Simulation summary

Q: What does PBE+D3 give for ordered Ge0.2Si0.8C in P3m1, no. 156?
A: The calculated smallest valence-to-conduction band gap at the same k-point is 2.812 eV.

Task: estimate the PBE result for wurtzite GaN in P63mc.
Answer: lowest q = 0 optical phonon frequency ν_opt (minus sign if imaginary) 136.2 1/cm, relative permittivity ε_r (electronic contribution, averaged over directions) 6.017 and static refractive index n(0) averaged over directions 2.453
In experiments on it, the electronic permittivity is 5.35 and the refractive index is 2.5 (wurtzite, 298 K, near band gap energy).

Q: What does MACE-MPA-0 (machine-learned potential) give for Sn3N4 in I-43d?
A: The compression modulus is 111 GPa.
Measurements on Sn3N4 (γ, spinel, Fd-3m) find a bulk modulus of 149 GPa (equation of state).

Q: What does PBEsol give for Li2MnF4 in Cmmm, no. 65 (+2% biaxial strain in the (001) plane, other dimensions held)?
A: The magnetization M is 0.71 Bohr magnetons per atom.

Q: What does rSCAN give for Sn2CGe in R3m, no. 160?
A: The calculated band gap is 0.00 eV.

Task: estimate the MACE-MPA-0 (machine-learned potential) result for VMnB4 in Pmmm, no. 47 (remark: without LO-TO splitting).
Answer: maximum zone-center phonon frequency (no LO-TO splitting) 906 1/cm

Q: What does PBEsol give for ordered Zr0.5Hf0.5O2 in P4/mmm, no. 123 (at 5 GPa)?
A: The volume per atom is 10.6 Å^3/atom.

Q: What does LDA give for K3Cl2I in P-6m2, no. 187?
A: The reciprocal of the direction-averaged inverse hole effective mass is 0.946 m_0, the shear modulus (VRH average) is 9.10 GPa, the VRH-averaged elastic modulus E is 23.78 GPa, the elastic stiffness constant C11 is 27.97 GPa and the elastic stiffness constant C12 is 16.27 GPa.